Computed values

formula  space group  system  functional  remark  result
Au3 Hf2 Pd1(110) slab  P4mm  thickness t = 4.9 Å  GGA-PBEsol  -  DOS near E_F (about ±0.2 eV) 0.662 states/eV per atom
Ga2 Hf1 Pt4 Y1(11-20) slab  P-6m2  thickness t = 4.3 Å  HISS  doubtful  DOS near E_F (about ±0.2 eV) 0.391 states/eV per atom
Cr3 Rh4(100) slab  I4/mmm  thickness t = 3.9 Å  r2SCAN+rVV10  -  DOS near E_F (about ±0.2 eV) 1.420 states/eV per atom
ReB2-type tungsten diboride(10-10) slab  -  thickness t = 10.1 Å  r²SCAN  -  DOS near E_F (about ±0.2 eV) 0.206 states/eV per atom
Al4 Co3 Cu1(110) slab  P4/mmm  thickness t = 8.0 Å  r2SCAN+rVV10  -  DOS near E_F (about ±0.2 eV) 0.557 states/eV per atom
Ga1 Ni1 Sc2  -  (110)-oriented slab, ~9 Å thick, indexed on the ordered crystal's axes  HSE  -  DOS near E_F (about ±0.2 eV) 0.607 states/eV per atom
Mg1 Ni4 P2(11-20) slab  R-3m  thickness t = 7.5 Å  SOGGA  -  DOS near E_F (about ±0.2 eV) 0.726 states/eV per atom
Mg1 Ni1 Sc1  -  (001)-oriented slab, ~8 Å thick, indexed on the ordered crystal's axes  r²SCAN  -  DOS near E_F (about ±0.2 eV) 0.835 states/eV per atom
CaSn2Bi2  R-3m  (10-11) surface, 11.6 Å film  LDA  -  DOS near E_F (about ±0.2 eV) 0.467 states/eV per atom
Al1 Cr4 Te8(001) slab  F-43m  thickness t = 16.6 Å  GGA-PBEsol  -  DOS near E_F (about ±0.2 eV) 0.260 states/eV per atom; near-E_F spin polarization 81.72 %; largest local spin magnetic moment μ_spin 2.934 μB
Ca1 Ge1 Pt2 Si1(100) slab  P4/nmm  thickness t = 8.5 Å  HSE  -  DOS near E_F (about ±0.2 eV) 0.432 states/eV per atom
Co2 Ni1 Pd6  Fmmm  -  HSE  doubtful: the cells may be in different spin or electronic states, so their differences needn't come from the stated change  DOS near E_F (about ±0.2 eV) 0.298 states/eV per atom; near-E_F spin polarization -34.84 %; largest local spin magnetic moment μ_spin 2.419 μB